Simulation summary

Task: estimate the DD-PBE0 on HSE06 geometries result for the La–Ga complex (LaAl–GaAl) in sapphire (aluminum(III) oxide) (charge -1, spin 1/2, about C1 symmetry, nucleus: O with 3 Al at 1.79 to 1.91 Å and 1 Ga at 2.00 Å, 2.0 Å from the atom with the most spin) (remark: this charge is never the stable one).
Answer: isotropic ¹⁷O hyperfine coupling a -142 MHz, axial ¹⁷O hyperfine coupling b (A∥ = a + 2b) -15.3 MHz, quadrupole coupling eQVzz/h of ¹⁷O 1.78 MHz and net spin on the atom (in its Voronoi cell) 0.100 electrons